| Compound | Case | Theory | Remark | Initial-state O 1s binding-energy shift (relative to its element's mean in the defect-free film) [eV] | Initial-state O 1s binding-energy shift (relative to the same atom without the defect) [eV] |
|---|---|---|---|---|---|
| amorphous InGaZnO₄ with a low mass density of 5.24 g cm⁻³ | O atom (bonded to 2 Ga and 2 Zn; 3.13 Å from the defect) at an O vacancy (charge 0; the missing O was bonded to 2 Ga and 1 Zn; nearest metals Ga at 1.7 Å, Ga at 1.8 Å, Zn at 1.9 Å, Zn at 2.9 Å and Zn at 3.6 Å) | r2SCAN | not checked against measurements; a learned potential made the glass; with the core hole its sign may differ | 0.29 | -0.45 |
| amorphous In-Ga-Zn oxide (In:Ga:Zn = 3:1:2) | O atom (bonded to 2 In, 1 Ga and 1 Zn; 3.05 Å from the defect) at an O vacancy (charge 0; the missing O was bonded to 1 In, 1 Ga and 2 Zn; nearest metals Ga at 1.7 Å, Zn at 1.8 Å, Zn at 1.9 Å, In at 2.6 Å and Ga at 3.3 Å) | r2SCAN | not checked against measurements; a learned potential made the glass; with the core hole its sign may differ | 0.27 | 0.06 |
| amorphous phase of In-Ga-Zn-O with 1:2:1 cation stoichiometry | O atom (bonded to 1 In, 1 Ga and 1 Zn; 3.23 Å from the defect) at interstitial H (charge -1; as a hydroxyl; nearest metals Ga at 2.5 Å, Ga at 2.6 Å, Ga at 2.9 Å, Ga at 3.0 Å and Zn at 3.2 Å) | r2SCAN | not checked against measurements; a learned potential made the glass; metals trap two of the electrons, and in HSE06 such forms are almost never as stable as charge +1; without the cell's charged background, about 0.2 eV higher per unit of positive charge; with the core hole its sign may differ | -0.27 | 0.05 |